Computed values

With HSE06 + spin-orbit coupling, we obtain for hole carriers in ZnBa₂F₆ [Cmce] (remark: The holes are so heavy that they may hop rather than move in bands, which the calculation assumes) a Seebeck coefficient (1e+18 cm⁻³ doping, 300 K) of 768 μV K⁻¹, a Seebeck coefficient (1e+19 cm⁻³ doping, 300 K) of 570 μV K⁻¹, a Seebeck coefficient (1e+20 cm⁻³ doping, 300 K) of 374 μV K⁻¹ and a Seebeck coefficient (1e+21 cm⁻³ doping, 300 K) of 189 μV K⁻¹.
Calculations on conduction electrons in YSbS₃ [P2₁/m] with HSE06 + spin-orbit coupling yield a Seebeck coefficient (1e+18 cm⁻³ doping, 300 K) of -586 μV K⁻¹, a Seebeck coefficient (1e+19 cm⁻³ doping, 300 K) of -388 μV K⁻¹, a Seebeck coefficient (1e+20 cm⁻³ doping, 300 K) of -193 μV K⁻¹ and a Seebeck coefficient (1e+21 cm⁻³ doping, 300 K) of -29 μV K⁻¹.